DFT results

Task: estimate the RPBE + dilute-defect thermodynamics result for Al2Ti (space group Cmmm) (0.2 at.% excess Ti, with the a axis shorter than b) (remark: the same calculation in r2SCAN missed its lab check on diffusion in compounds).
Answer: Ea,eff(V_Al, ∥b, 300 °C), formation + migration 2.72 eV, Ea,eff(V_Ti, ∥b, 300 °C), formation + migration 4.17 eV, Arrhenius activation energy of Db for the Ti antisite-vacancy pair at 300 °C, including defect formation and migration 2.78 eV and apparent activation energy for b-axis diffusion at 300 °C, Al interstitial mechanism, formation plus migration 5.66 eV

Q: What does RPBE + dilute-defect thermodynamics give for Al3Ta intermetallic (space group I4/mmm, tetragonal) (0.2 at.% excess Ta, D022 structure) (remark: the same calculation in r2SCAN missed its lab check on diffusion in compounds)?
A: The total effective activation energy (vacancy formation plus migration) for diffusion perpendicular to the c axis by Al vacancies at 300 °C is 2.08 eV, the total effective activation energy Q for diffusion perpendicular to the c axis by the Al antisite/vacancy defect pair at 300 °C, sum of formation and migration terms is 9.49 eV, the total effective activation energy Q for diffusion perpendicular to the c axis by the Ta antisite/vacancy defect pair at 300 °C, sum of formation and migration terms is 2.16 eV, the effective activation energy of diffusion perpendicular to the c axis at 300 °C, Al interstitial mechanism, formation and migration included is 5.25 eV and the effective activation energy of diffusion perpendicular to the c axis at 300 °C, Ta interstitial mechanism, formation and migration included is 6.20 eV.

Task: estimate the PBEsol + dilute-defect thermodynamics result for Os2Al3 intermetallic (space group I4/mmm, tetragonal) (0.2 at.% excess Os) (remark: the same calculation in r2SCAN missed its lab check on diffusion in compounds; uses lower magnetic states in which it wasn't relaxed).
Answer: c-axis effective activation energy for diffusion mediated by Al vacancies at 300 °C, E_f + Em 3.96 eV

Task: estimate the PBEsol + dilute-defect thermodynamics result for Mo3Al intermetallic (space group Pm-3n, cubic) (0.2 at.% excess Al) (remark: the same calculation in r2SCAN missed its lab check on diffusion in compounds).
Answer: apparent activation energy for diffusion by the Al vacancy mechanism at 300 °C, including vacancy formation and migration 8.24 eV, apparent activation energy for diffusion by the Mo vacancy mechanism at 300 °C, including vacancy formation and migration 4.46 eV, apparent diffusion activation energy at 300 °C, Al antisite–vacancy complex mechanism, formation plus migration 5.52 eV, apparent diffusion activation energy at 300 °C, Mo antisite–vacancy complex mechanism, formation plus migration 10.59 eV, effective activation energy for diffusion via the Al interstitial at 300 °C (formation + migration) 6.25 eV and effective activation energy for diffusion via the Mo interstitial at 300 °C (formation + migration) 8.28 eV

Q: What does PBEsol + dilute-defect thermodynamics give for AuAl2 intermetallic (space group Fm-3m, cubic) (0.2 at.% excess Al) (remark: the same calculation in r2SCAN missed its lab check on diffusion in compounds)?
A: The apparent activation energy for diffusion by the Al vacancy mechanism at 300 °C, including vacancy formation and migration is 3.04 eV, the apparent activation energy for diffusion by the Au vacancy mechanism at 300 °C, including vacancy formation and migration is 2.91 eV, the apparent diffusion activation energy at 300 °C, Al antisite–vacancy complex mechanism, formation plus migration is 2.48 eV, the apparent diffusion activation energy at 300 °C, Au antisite–vacancy complex mechanism, formation plus migration is 5.54 eV, the effective activation energy for diffusion via the Al interstitial at 300 °C (formation + migration) is 1.94 eV and the effective activation energy for diffusion via the Au interstitial at 300 °C (formation + migration) is 3.50 eV.

Task: estimate the r2SCAN + dilute-defect thermodynamics result for Al2Sc intermetallic (space group Fd-3m, cubic) (0.2 at.% excess Sc) (remark: this method missed its lab check on diffusion in compounds).
Answer: apparent activation energy for diffusion by the Al vacancy mechanism at 300 °C, including vacancy formation and migration 1.70 eV, apparent activation energy for diffusion by the Sc vacancy mechanism at 300 °C, including vacancy formation and migration 4.00 eV, apparent diffusion activation energy at 300 °C, Al antisite–vacancy complex mechanism, formation plus migration 7.58 eV, apparent diffusion activation energy at 300 °C, Sc antisite–vacancy complex mechanism, formation plus migration 1.74 eV and Q_eff for diffusion via divacancies at 300 °C, E_f + Em 4.76 eV

Task: estimate the RPBE + dilute-defect thermodynamics result for Al2Ca (space group Fd-3m) (0.2 at.% excess Ca) (remark: the same calculation in r2SCAN missed its lab check on diffusion in compounds).
Answer: apparent activation energy for diffusion by the Al vacancy mechanism at 300 °C, including vacancy formation and migration 1.37 eV, apparent activation energy for diffusion by the Ca vacancy mechanism at 300 °C, including vacancy formation and migration 3.06 eV, apparent diffusion activation energy at 300 °C, Al antisite–vacancy complex mechanism, formation plus migration 6.29 eV, apparent diffusion activation energy at 300 °C, Ca antisite–vacancy complex mechanism, formation plus migration 1.33 eV, Q_eff for diffusion via divacancies at 300 °C, E_f + Em 3.60 eV and effective activation energy for diffusion via the Al interstitial at 300 °C (formation + migration) 3.42 eV

Task: estimate the r2SCAN + dilute-defect thermodynamics result for Al3Ti intermetallic (space group I4/mmm, tetragonal) (0.2 at.% excess Ti, D022 structure) (remark: this method missed its lab check on diffusion in compounds).
Answer: c-axis effective activation energy for diffusion mediated by Al vacancies at 300 °C, E_f + Em 3.38 eV, Q_eff ∥ c (300 °C, Al antisite-vacancy pair, formation + migration) 9.48 eV, effective diffusion activation energy, interstitial Al, c direction, 300 °C, including formation and migration contributions 4.22 eV and effective diffusion activation energy, interstitial Ti, c direction, 300 °C, including formation and migration contributions 4.63 eV

Task: estimate the RPBE + dilute-defect thermodynamics result for AuAl (space group P21/m) (0.2 at.% excess Al, cell with β = 92°) (remark: the same calculation in r2SCAN missed its lab check on diffusion in compounds).
Answer: effective activation energy at 300 °C of diffusion by the Al vacancy, formation plus migration (across (001)) 1.83 eV and effective activation energy at 300 °C of diffusion by the Au interstitial, formation plus migration (across (001)) 2.86 eV

Task: estimate the PBEsol + dilute-defect thermodynamics result for Cu3Al (space group Pmmn) (0.2 at.% excess Cu, with the a axis shorter than b) (remark: the same calculation in r2SCAN missed its lab check on diffusion in compounds).
Answer: Ea^eff (V_Al, a axis, 300 °C), formation + migration 2.29 eV, Ea^eff (V_Cu, a axis, 300 °C), formation + migration 2.02 eV, total effective activation energy Qa for diffusion parallel to the a axis by the Cu antisite/vacancy defect pair at 300 °C, sum of formation and migration terms 2.08 eV and effective diffusion activation energy Ea at 300 °C, Cu self-interstitial mechanism, a direction, sum of formation and migration energies 3.22 eV